formula; symmetry; case; method; remark; result
gaseous trifluoroacetylacetone (enol) (Htfac); -; "C atom (bonded to O and 2 C; C-O 1.31 Å, C-C 1.38 to 1.48 Å), isolated molecule"; r2SCAN ΔSCF on r2SCAN+rVV10 geometries; -; "core-level C 1s binding energy (from the vacuum level, calibrated to one measured line) 293.65 eV; core-level C 1s binding-energy shift (relative to C bonded to 4 H in gaseous CH4) 2.81 eV; initial-state part of the C 1s shift (relative to C bonded to 4 H in gaseous CH4) 3.97 eV; final-state (screening) part of the C 1s shift (relative to C bonded to 4 H in gaseous CH4) -1.16 eV"
SrTiO₃ in its perovskite form; -; (110) film at +2% biaxial strain, space group Cc, pseudocubic axes a ≤ b; PBEsol on r2SCAN+rVV10 geometries; not checked against measurements; "mean Born effective charge of O along a -3.11 e; mean Born effective charge of O along b -3.11 e; mean Born effective charge of O along c -2.96 e"
amorphous In-Ga-Zn oxide (In:Ga:Zn = 1:3:6); -; "O vacancy (charge +1; the missing O was bonded to 1 Ga and 3 Zn; nearest metals Zn at 1.7 Å, Zn at 2.0 Å, Zn at 2.6 Å, Ga at 2.7 Å and Ga at 3.4 Å)"; LAK on r2SCAN geometries; "not checked against measurements; a learned potential made the glass; this form is never the stable one in HSE06"; "standard deviation of the whole ESR pattern from In, Ga and H hyperfine splittings 2.6 mT; standard deviation of the whole ESR pattern from In, Ga and H hyperfine splittings (without the nucleus that adds most) 2.1 mT; participation ratio of the spin (as a share of a cell of about 150 atoms) 0.046"
bromellite (beryllia); -; V_{O}–V_{O} center, charge 0, atom: O with 4 Be at 1.64 to 1.66 Å, 2.7 Å from the defect; r2SCAN ΔSCF; such values missed their lab check; "core-level O 1s binding-energy shift (relative to the perfect crystal) -0.14 eV; initial-state part of the O 1s shift (relative to the perfect crystal) 0.08 eV; final-state (screening) part of the O 1s shift (relative to the perfect crystal) -0.22 eV"
Σ17 (223)[1-10] symmetric tilt grain boundary in fluorite NiSi2; -; -; LAK + Landauer transport; "the same calculation in r2SCAN missed its lab check on pure metals' clean boundaries; a lower structure may exist; may depend on the cell's size"; "specific resistance 4.43 fΩ m²; mean electron reflection probability 70.7 %; Landauer conductance per area 0.1597 ×10¹⁵ S/m²"
rupture of the silicon–carbon bond of the low-k organosilicate model compound SiF₃-CH₃ by the F⁻ anion in an aqueous medium; -; 3 further explicit waters, etchant at 1 mol/L, associative path; ωB97M-V/SMD//B3LYP-D4; this method missed its lab check; "electronic energy of the reactant complex relative to the separated reactants -18.2 kJ/mol; electronic energy of the first transition state relative to the separated reactants (Si-F forms and Si-O forms) 26.6 kJ/mol; electronic energy of the intermediate relative to the separated reactants (adduct) -57.3 kJ/mol; electronic energy of the second transition state relative to the separated reactants (Si-C breaks and H transfer) 55.7 kJ/mol; electronic energy of the product complex relative to the separated reactants -167.4 kJ/mol"
single Ag atom on free-standing monolayer 1H-MoSe₂ with one Se of the top layer substituted by O; -; where it lands from above; r2SCAN+rVV10; this method missed its lab check; height above the sheet's mid-plane 3.29 Å
near-interfacial V_O defect containing 2 added H atoms, a-HfO₂ on a-InGaZn₄O₇; -; 0.2 Å into the amorphous HfO2 from interface 1; HSE; "one site in one model; the defect moves or rebonds away from this site; a lower structure may be missing; a nearby site is lower; a lower state of another sort isn't counted; includes a wider rearrangement of the stack; not checked against measurements"; binding energy (positive if bound) relative to 2 free H atoms (charge +2 before and after) 3.87 eV
cubic scandium mononitride; No. 225; γ-line for a rigid shift of 1/2[11̄0] on the (111) plane; r²SCAN; not checked against measurements; "unstable stacking fault energy (relaxed only along the normal) 2778 mJ/m²; fraction of the slip at the energy's maximum (relaxed only along the normal) 0.5; greatest restoring stress (relaxed only along the normal) 27.16 GPa"
gas-phase dissociation EtNH2⁺ → C2H5 + NH2⁺; -; parent molecule: ethylamine; ωB97M-V//ωB97X-D3(BJ); not checked against measurements; dissociation energy at 0 K 5.98 eV
reaction 2 Al(CH3)3(g) + 5 MoO2Cl2(g) → Mo(s) + 4 MoOCl2(g) + 2 AlCl(g) + 6 CO(g) + 9 H2(g); -; -; RPBE//rev-vdW-DF2; this method missed its lab check, putting depositions too far uphill; "electronic reaction energy 18.79 eV; reaction free energy with each gas at 1 bar (200 °C) 7.89 eV; reaction free energy with each gas at 1 bar (300 °C) 6.02 eV; reaction free energy with each gas at 1 bar (400 °C) 4.13 eV"
SiH3OC(CH3)(CHC(CH3)(O)) adsorbed on Rh(211); -; -; optB88-vdW//rev-vdW-DF2; "the same calculation in rev-vdW-DF2 missed its lab check; a lower, chelated state may have been missed"; "adsorption energy (negative if bound) -2.43 eV; formation energy (against CH4(g), H2O(g), SiH4(g) and H2(g)) 2.57 eV"
La_Hf–V_O complex at the 180° (010) domain wall in orthorhombic Pca2_1 Hf₀.₅Zr₀.₅O₂; -; with the tetragonal pattern reversed and the polar layers in register, which is locally Pbca, cations ordered in planes that alternate along c, charge +1, defect at (0, 0, 0) and (0.25, -0.25, -0.25) of the non-polar parent's cell, 3-fold O site, one defect per 53 Å² of wall, wall moving with oxygen crossing the cation plane; HSE06 on r2SCAN+rVV10 geometries; "not checked against measurements; the defect partly reverses its neighbours; the defect changes its form as the wall passes; a layer can be half reversed, so the wall's places are only nominal; a lower path may be missing; a lower form on the path isn't counted; a well on the path isn't counted; an upper bound; uncorrected for its images' field, which can attract the wall"; "barrier for the wall to step through the defect (easier direction) 1.352 eV; barrier for the wall to step through the defect (harder direction) 1.650 eV"
La-substituted polar orthorhombic ZrO₂ with La on 6.25% of cation sites and 1.56% of the O sites vacant to compensate it; -; (111) film at -1% biaxial strain, one quasi-random Zr30La2O63 cell; HSE06 on r2SCAN+rVV10 geometries; not checked against measurements; theoretical band gap (counting any defect levels) 4.9 eV
amorphous InGaZnO4 (cooled at 270 K/ps); -; "Ga atom (bonded to 4 O; 3.32 Å from the defect) at interstitial H (charge -1; as a hydroxyl; nearest metals In at 2.5 Å, In at 2.5 Å, In at 2.8 Å, Zn at 2.8 Å and In at 3.0 Å)"; LAK on r2SCAN geometries; "such values missed their lab check; a learned potential made the glass; metals trap two of the electrons, and in HSE06 such forms are almost never as stable as charge +1"; quadrupole coupling C_Q of ⁷¹Ga 12.3 MHz
amorphous InGaZnO_x (In/Ga/Zn molar ratio 5/1/6); -; "Zn atom (bonded to 4 O; 3.53 Å from the defect) at an O vacancy holding two H (charge +2; as one H on metal and a hydroxyl; the missing O was bonded to 2 In and 1 Ga; nearest metals Ga at 1.7 Å, In at 2.1 Å, Zn at 3.2 Å, In at 3.3 Å and Zn at 3.4 Å)"; HSE06 on r2SCAN geometries; "such values missed their lab check; a learned potential made the glass"; quadrupole coupling C_Q of ⁶⁷Zn 19.2 MHz
amorphous InGaZnO_x (In/Ga/Zn molar ratio 3/1/1); -; "O atom (neighbours Ga at 1.83 Å (which has 3 O), In at 2.10 Å (6 O), In at 2.21 Å (5 O); 3.01 Å from the defect) at an O vacancy (charge +1; the missing O was bonded to 2 In, 1 Ga and 1 Zn; nearest metals Ga at 1.6 Å, In at 2.2 Å, In at 2.3 Å, Zn at 2.6 Å and Ga at 3.2 Å)"; HSE06 on r2SCAN geometries; "a learned potential made the glass; the structure isn't a minimum in HSE06; it may ionize in a larger cell; this form is never the stable one in HSE06"; "net s spin on the atom (in its PAW sphere) 0.005 electrons; net p spin on the atom (in its PAW sphere) 0.041 electrons"
silicon (100)-(2×1) with a single chlorine on each dimer atom; -; "etch step (*Si)SiCl3 → *SiCl + SiCl2(g) (SiCl2 leaving; once the site has reacted with 2 Cl2), 1.18 nm² cell"; r2SCAN+rVV10; "this method missed its lab check on barriers; includes the strain of a crowded layer"; "activation barrier 0.91 eV; reverse barrier (from the adsorbed products) 0.25 eV; overall barrier (largest rise from any state to a later one, desorption included) 0.91 eV"
the reaction cyclo[CH2CH2CH2CH2CH2]* → cyclo[CH2CH2CH2CH2CH]* + H* on Al/Sc-terminated Al3Sc(111); -; -; rev-vdW-DF2; -; "C-H distance in the transition state (breaking bond) 1.79 Å; magnitude of the transition state's imaginary frequency (rigid slab) 664 cm-1; net Bader charge on the adsorbate in the transition state -0.86 e; zero-point correction to the forward barrier -0.24 eV"
neutral Ti atom interacting with a neutral Ta atom in vacuum; -; lowest electronic state found, head-on collision, by centre-of-mass energy; scalar-relativistic r2SCAN; not checked against measurements; "distance of closest approach (at 300 eV) 0.835 Å; distance of closest approach (at 1000 eV) 0.618 Å; distance of closest approach (at 3000 eV) 0.4427 Å"
4H-carborundum; -; Pb_{Si}, 4H polytype, hexagonal (h) Si site, neutral, 1e20 defects/cm³, averaged over directions; PBEsol (partly with r2SCAN force constants) + T-matrix and Boltzmann transport; "the same calculation in r2SCAN missed its lab check; from a small supercell, whose images affect the defect strongly"; "reduction of the lattice thermal conductivity at 300 K 69 %; added thermal resistivity at 300 K 5.3 m K/kW"
Ti at the coincidence interface of Mo(110) with N-terminated wurtzite AlN(000-1); -; one solute atom per 0.84 nm², matched at 6:5 surface cells, rotated by 19.5°, AlN strained by 1.4% and -0.6%; GGA-PBEsol; "not checked against measurements; an idealized interface, with no sites tried inside the AlN"; segregation energy from a substitutional site in bulk Mo (negative if bound) (most stable site) -0.58 eV
SiH₂N(C(CH₃)(NCH₃))(CH₃)* → Me-amd* + SiH₂* on the Ru(0001) surface; -; Me-amd: N,N'-dimethylacetamidinate; harmonic transition-state theory on r2SCAN+rVV10//rev-vdW-DF2; the same calculation in rev-vdW-DF2 missed its lab check on barriers; "log10 of the forward rate constant in s⁻¹ (200 °C) 10.2; log10 of the forward rate constant in s⁻¹ (300 °C) 11.0; log10 of the forward rate constant in s⁻¹ (400 °C) 11.5; log10 of the backward rate constant in s⁻¹ (300 °C, per site at unit coverages) 7.7"
CuAu-I ordered In₀.₅Ga₀.₅As; -; Pt_{Ga}, net spin 1 μB at charge 0 and 0 μB at charge -1; r2SCAN + one-dimensional multiphonon theory with HSE06 coupling; "one charge would lose its carrier to a band; from an extrapolated curve; other routes probably dominate; such values missed their lab check badly, and real capture can be far faster"; direct multiphonon capture cross-section at 300 K (hole capture at charge -1) 1.6e-15 cm²
dried a-SiO₂ with strained, exposed Si sites and 1.4 free OH/nm²; -; "reaction [C4H9S]* + MoCl5 → Cl* + [C4H9S]MoCl4 at a full inhibitor layer of butanethiol (bound by BuSH → C4H9S* + H*; 0.7 per nm²), 1.45 nm² cell"; HSE06-D3(BJ)//r2SCAN+rVV10; "not checked against measurements; one patch of a glass that a learned potential made; the slab has a lower form"; "reaction energy (from the separated reactants to the adsorbed products) -1.11 eV; reaction energy (from the separated reactants to the separated products) -0.31 eV"
β-trisilicon tetranitride; No. 176; Bi_{Si}, net spin 1 μB at charge 0 and 0 μB at charge -1, in a metastable form at charge -1; HSE; "one charge is never the lowest (negative U); such values missed their lab check"; "relaxation energy (charge 0, from the geometry of charge -1) 0.96 eV; Huang Rhys factor (charge 0, from the geometry of charge -1) 49; effective phonon energy (charge 0, along the 0/-1 configuration coordinate) 16 meV; relaxation energy (charge -1, from the geometry of charge 0) 0.88 eV; Huang Rhys factor (charge -1, from the geometry of charge 0) 36; effective phonon energy (charge -1, along the 0/-1 configuration coordinate) 20 meV"
β-gallia; -; Mg_{Ga}, charge 0, spin 1/2, on the Ga site with 6 O at a mean 2.00 Å, about C1 symmetry, nucleus: Ga with 4 O at 1.81 to 1.92 Å, 1.92 Å from the atom with the most spin; PBEsol on HSE06 geometries; the isotropic part lacks core polarization; "isotropic ⁶⁹Ga hyperfine coupling a -56.6 MHz; axial ⁶⁹Ga hyperfine coupling b (A∥ = a + 2b) 1.78 MHz"
oxygen vacancy in 1:1:4 amorphous In-Ga-Zn oxide (In:Ga:Zn cation ratio); -; 156-atom sample no. 3; HSE; "a learned potential made the glass; not checked against measurements; the highest saddle's energy is only estimated"; long-range migration barrier from the deepest site (charge +2) 1.48 eV
amorphous In-Ga-Zn oxide (In:Ga:Zn = 1:1:2); -; "Zn atom (bonded to 4 O; 3.98 Å from the defect) at an O vacancy holding one H (charge +1; as H on metal; the missing O was bonded to 1 In, 1 Ga and 2 Zn; nearest metals Zn at 2.0 Å, Zn at 2.0 Å, In at 2.2 Å, Ga at 2.5 Å and Zn at 3.4 Å)"; r²SCAN; "such values missed their lab check; a learned potential made the glass"; "quadrupole coupling C_Q of ⁶⁷Zn 24.2 MHz; field-gradient asymmetry η 0.56"
InAl7N8; Cm; Br on N's site, an ordered alloy, on the 2a site with 4 Al neighbours at a mean 1.94 Å; DD-RSH-CAM; "a lower state may be missing; a further charge may be stable"; "highest stable charge 2 e; lowest stable charge 0.00 e"
clean Ge(100)-p(2×2) surface with asymmetric dimers; -; "Ga atom (in C2H6Ga; bonded to 2 C, and to Ge of the surface) of reacted GaMe3 (split into C2H6Ga (on Ge) and CH3 (on Ge)), coverage 0.78 per nm²"; r2SCAN on r2SCAN+rVV10 geometries; other products may be lower; "Bader charge of Ga (ground state) 0.98 e; Bader charge of Ga (with the core hole, counting its charge) 0.99 e; adsorbate's gain of Bader electrons with the core hole (which overstates the charge transfer) 0.66"
elementary step AlF₃* → AlF₂* + F* at the Al/Ni-terminated (110) surface of NiAl; -; -; rev-vdW-DF2; "this method missed its lab check; no saddle was found on the path; the top lies below the separated reactants or products"; "energy of the proposed path's top above the adsorbed reactant 0.69 eV; energy of the proposed path's top relative to the gas-phase reactant -1.21 eV"